First-principles data

## tetragonal Zr₂CuAs₄ (zirconium copper arsenide) in #115, -1.5% biaxial strain parallel to (001)
PBEsol results
remark: without LO-TO splitting
highest optical phonon frequency at Γ: 249 cm-1